| Crystal | Space group | Case | measured | Functional | Remark | Work function [eV] |
|---|---|---|---|---|---|---|
| CrB2 (chromium diboride) | - | (11-20) surface slab, approximately 7 Å thick, with W on the outermost Cr sites | - | DFT-LDA | doubtful | 5.40 |
| Te (tellurium) | Pm-3m, No. 221 | (001) surface, film 16.0 angstroms in thickness | Te (A8, P3121): work function = 4.76 eV (photoelectric) | DFT-LDA | - | 4.87 |
| PdNiSi2 | P21/m | (010) surface, 10.2 Å film | - | DFT (PBEsol) | - | 4.83 |
| hcp palladium(10-10) slab | P6_3/mmc, No. 194 | film 9.4 angstroms in thickness | Pd (Fm-3m): work function = 4.96 eV (298 K, photoelectric) | r2SCAN meta-GGA | - | 5.16 |
| S2Se2SnZr | - | two-dimensional crystal | - | WC | doubtful | 5.95 |
| NbSSe | R3m, No. 160 | two-dimensional crystal, 1-layer-thick film | - | MS2 | doubtful | 5.72 |
| InTe (indium(II) telluride) | - | (001) surface slab, approximately 9 Å thick, with Cd on the outermost In sites | - | DFT (PBE) | - | 4.44 |
| orthorhombic molybdenum hemicarbide(010) slab | - | film 9.1 angstroms in thickness | Mo2C (phase not stated): work function = 4.74 eV | DFT (PBE) | - | 4.14 |
| FePTe3 | R-3, No. 148 | two-dimensional crystal, 1-layer-thick film | - | rev-vdW-DF2 | doubtful | 4.93 |
| BiLuSbSc(11-20) slab | R3m, No. 160 | film 8.6 angstroms in thickness | - | WC | - | 3.89 |
| CsCl-type HgLa(110) slab | Pm-3m, No. 221 | film 16.6 angstroms in thickness | - | DFT-LDA | - | 3.32 |
| CrGeTe2(001) slab | Pnnm, No. 58 | film 8.1 angstroms in thickness | - | DFT (PBEsol) | - | 4.34 |